Computed values

compound  space group  case  expt.  method  calculated band gap [eV]
ScZrSe  P4/nmm  (100) surface, 11.3 Å film  -  r²SCAN  0.00
(1 1 0) NiWTi2 surface  #123  film 10.9 angstroms in thickness  -  HSE  0.00
(11-20) HfZnN2 surface  #156  film 8.1 angstroms in thickness  -  GGA-PBEsol  2.11
Ti3NbNi4  I4mm  -  -  TM  0.00
FeLa2MgS6  #148  -  -  rMS-RPBEl  0.00
Zn2Si  Fm-3m  -  -  r²SCAN  0.00
(11-20) Ti3ZrC2S2 surface  #156  film 8.1 angstroms in thickness  -  GGA-PBEsol  0.00
(0 1 0) In2SrBa2As4 surface  #12  film 6.5 angstroms in thickness  -  r²SCAN  0.59
MgZn3C4N8  C2  -  -  HSE  4.91
Al2Ca4N  -  (110) thin film, ~8 Å thick, indexed on the ordered crystal's axes, outermost Ca replaced by Ba  -  HSE12s  0.00
(1 1 0) ordered LaIn0.5Ga0.5 surface  #225  film 8.1 angstroms in thickness  -  GGA-PBEsol  0.00
Au  #166  -  Au (phase not stated): band gap = 0 eV (a metal, no gap)  rev-vdW-DF2  0.00
(1 1 0) NiAuSb surface  #216  film 10.6 angstroms in thickness  -  HISS+SOC  0.00
BPSe4  I-4  -  -  GGA-PBEsol  0.89
TaW2Mo  P4mm  -  -  WC  0.00
(11-20) Cd3MgSTe3 surface  #156  film 8.9 angstroms in thickness  -  mBEEF  2.19
InSiTe3  #162  2D form, 3L  -  r²SCAN+D4  0.86
(11-20) Al4NiYGe2 surface  #166  film 10.2 angstroms in thickness  -  HSE  0.00
AlGaPdLa  #160  -  -  MGGAC  0.00
Rb3LiAg2Sb2  Pm  -  -  HSE  1.36
(10-10) AlGa2Pd2 surface  #164  film 11.0 angstroms in thickness  -  optPBE-vdW  0.00
Pd2Au8Ag  -  (110) film, about 8 Å thick (on the ordered crystal's own axes)  -  N12  0.00
(0 0 1) MgK2H4 surface  #139  film 13.4 angstroms in thickness  -  HSE  3.52
Ba3HfZr2P6  C2/m  -  -  DFT-LDA  0.00
Sb2Se3  C2/m  -  Sb2Se3 (phase not stated): band gap = 1.2 eV (direct, approximate value)  HSE06+D3(BJ)  0.33
Ga4Ba9  #87  -  -  GGA-PBEsol  0.00
ScY5P2As3Sb  #8  -  -  r²SCAN  0.00
(0 1 0) Al6Cu5Rh surface  #65  film 18.9 angstroms in thickness  -  HISS  0.00
AlBP2  Pmn21  (100) surface, 12.1 Å film  -  SCAN+rVV10  1.57
(1 1 0) Au5Ti3 surface  #123  film 7.2 angstroms in thickness  -  HSE  0.00
NiCoFe  -  (001) thin film, ~11 Å thick, indexed on the ordered crystal's axes, outermost Fe replaced by Cu  -  HSE  0.00
NiBi2SrBaTe2O12  #146  -  -  N12-SX  4.47